First-principles data

crystal	symmetry	system	functional	lattice parameter a [Å]	unit cell dimension c [Å]	ρ_calc [g/cm3]	mean distance to the closest neighbouring atom [Å]	distance from tantalum to the closest atom in its first coordination shell [Å]	longest Ta–neighbour distance in the first coordination sphere [Å]
Ti3Ta5C4	P3m1	-1% uniaxial strain along [0001]	DFT-PBEsol	3.051	19.40	11.64	2.273	2.136	3.051